Computed values

When intermetallic ZrFeRhTl (space group F-43m) is calculated with DFT-PBEsol, the lowest optical-branch frequency at the BZ center (negative for an imaginary mode) is 159.1 cm⁻¹.

We ran DFT-PBEsol on WCrPt2 (space group Cmmm) (remark: not the ground state) and found that its lowest optical-branch frequency at the BZ center (negative for an imaginary mode) is 77.96 cm⁻¹.